atomic H adsorbed on fluorinated monoclinic ZrO2(-111), with 18.0 F per nm², coverage 0.75 per nm²; HSE06-D3//r2SCAN+rVV10 (remark: not checked against measurements; the surface is metastable, as it has a lower form; a bond of the surface opens); adsorption energy, defined as E(adsorbate/surface) − E(surface) − E(free adsorbate): -1.11 eV; E(adsorbate/surface) − E(surface) − ½E(H2): 1.16 eV
NF3 adsorbed on AlN(0001) with NH2 on 3/4 of the top Al atoms and NH3 on the remaining 1/4, molecularly adsorbed at 1.00 per nm²; r2SCAN+rVV10 (remark: not checked against measurements; the slab has an unscreened polarization field); adsorption energy, defined as E(adsorbate/surface) − E(surface) − E(free adsorbate): -0.20 eV
EtNH2 adsorbed on fluorinated monoclinic HfO2(-111), with 18.3 F per nm², molecularly adsorbed at 0.76 per nm²; r2SCAN+rVV10 in VASP (remark: not checked against measurements; the surface is metastable, as it has a lower form; a bond of the surface opens); adsorption energy, defined as E(adsorbate/surface) − E(surface) − E(free adsorbate): -1.76 eV
Al(CH3CH(CH2)CH3)3 adsorbed on Al/Ni-terminated NiAl(110) precovered with 3.0 (Cp) per nm², surface cell area 1.64 nm²; RPBE//rev-vdW-DF2 (remark: the same calculation in rev-vdW-DF2 missed its lab check on clean surfaces; it may split as it lands); energy of adsorption (negative = exothermic): 0.47 eV
Sc(acac)3 adsorbed on Al/Sc-terminated Al3Sc(111), acac: acetylacetonate; r2SCAN+rVV10//rev-vdW-DF2 (remark: the same calculation in rev-vdW-DF2 missed its lab check); energy of adsorption (negative = exothermic): -3.10 eV; formation energy ΔE_f with respect to solid scandium and gaseous CH4, H2O and H2: 8.75 eV
EtOH adsorbed on Si(100)-(2×1), with one H on each dimer atom, molecularly adsorbed at 0.85 per nm²; HSE06-D3//r2SCAN+rVV10 (remark: not checked against measurements); adsorption energy, defined as E(adsorbate/surface) − E(surface) − E(free adsorbate): -0.33 eV
atomic H adsorbed on a free sheet of graphene, coverage of 0.77 nm⁻²; r2SCAN+rVV10 (remark: not checked against measurements); adsorption energy, defined as E(adsorbate/surface) − E(surface) − E(free adsorbate): -0.86 eV; E(adsorbate/surface) − E(surface) − ½E(H2): 1.48 eV
PH3 adsorbed on fluorinated bixbyite Y2O3(111), with 3.1 bridging F per nm², coverage 0.52 per nm², intact; RPBE-D3//r2SCAN+rVV10 (remark: not checked against measurements); adsorption energy, defined as E(adsorbate/surface) − E(surface) − E(free adsorbate): -0.55 eV
CH3CH(CH2)CH3-precovered (2.8 nm⁻²), Al-terminated RuAl(100) with adsorbed RuO4, surface cell area 1.07 nm²; RPBE//rev-vdW-DF2 (remark: the same calculation in rev-vdW-DF2 missed its lab check on clean surfaces; the surface itself rearranges; the layer rearranges into a higher form than its reference, and a lower one may exist); energy of adsorption (negative = exothermic): -5.23 eV; ΔΔE_ads vs. clean surface (positive = weaker binding): 1.01 eV
HfCl4 on a β-Si3N4(10-10) substrate with NH2 and NH areal densities of 4.5 and 4.5 nm⁻², respectively, molecularly adsorbed at 0.76 per nm²; ωB97M-V//r2SCAN+rVV10 (remark: not checked against measurements); adsorption energy, defined as E(adsorbate/surface) − E(surface) − E(free adsorbate): -2.27 eV
Ti(NMe2)4 adsorbed on bare amorphous InGaZnO4, molecularly adsorbed at 0.86 per nm²; HSE06-D3//r2SCAN+rVV10 (remark: not checked against measurements; one small patch, and a learned potential made the glass; at best metastable, as a reacted form is lower in r2SCAN+rVV10); adsorption energy, defined as E(adsorbate/surface) − E(surface) − E(free adsorbate): -3.37 eV
W(NtBu)2(NMe2)2 adsorbed on bare anatase TiO2(101), molecularly adsorbed at 0.52 per nm²; r2SCAN+rVV10 (remark: not checked against measurements); adsorption energy, defined as E(adsorbate/surface) − E(surface) − E(free adsorbate): -2.10 eV
SiMeCl3 adsorbed on amorphous Al2O3 with 7.2 OH per nm², molecularly adsorbed at 0.90 per nm²; r2SCAN+rVV10 (remark: not checked against measurements; one small patch, and a learned potential made the glass; the surface is metastable, as it has a lower form; at best metastable, as a reacted form is lower in r2SCAN+rVV10; a bond of the surface opens); adsorption energy, defined as E(adsorbate/surface) − E(surface) − E(free adsorbate): -0.84 eV
acetic acid adsorbed on α-cristobalite SiO2(101) with 4.9 single silanols per nm², molecularly adsorbed at 0.61 per nm²; RPBE-D3//r2SCAN+rVV10 (remark: the same calculation in r2SCAN+rVV10 missed its lab check); adsorption energy, defined as E(adsorbate/surface) − E(surface) − E(free adsorbate): -0.72 eV
NH3/CoSi(100) with mixed Co/Si termination; RPBE//rev-vdW-DF2 (remark: the same calculation in rev-vdW-DF2 missed its lab check); energy of adsorption (negative = exothermic): -0.78 eV
SiCl4 adsorbed on GaN(10-10), with one F on each top Ga and one H on each top N, coverage 1.01 per nm², intact; rev-vdW-DF2//r2SCAN+rVV10 (remark: not checked against measurements; at best metastable, as a reacted form is lower in r2SCAN+rVV10); adsorption energy, defined as E(adsorbate/surface) − E(surface) − E(free adsorbate): -0.39 eV